Simulation summary

With r2SCAN ΔSCF on r2SCAN+rVV10 geometries, we obtain for a surface In atom (bonded to 4 O, and to Cl of the adsorbate; 1.3 Å below the adsorbate-free surface's top heavy atom) beside intact adsorbed TiCl4 on amorphous InGaZnO4 surface with OH at an areal density of 6.9 nm⁻² (adsorption density 0.86 nm⁻²) (remark: its lab check passed, but had no case like this; one small patch, and a learned potential made the glass; the surface is metastable, as it has a lower form; a bond of the surface opens) an EB(In 3d5/2) − EB(substrate In 3d5/2) of 0.73 eV, an initial-state contribution to the substrate-referenced indium 3d5/2 binding-energy shift of 0.58 eV and a final-state component of the In 3d5/2 CLS (referenced to the substrate line) of 0.15 eV.